r2SCAN+rVV10 and r2SCAN predicts that tetragonal TmOI (thulium oxyiodide) (P4/nmm) has a hole polaron effective mass of 1.8 m_0.
r2SCAN meta-GGA predicts that orthorhombic Ti6Mn5Au (Immm) has a principal EFG component Vzz at the Au site of 1.59 ×10²¹ V/m², a (Vxx − Vyy)/Vzz at the Au site of 0.18, a magnitude of CQ(Au) of 21.0 MHz and a highest nuclear quadrupole resonance frequency of gold of 10.5 MHz.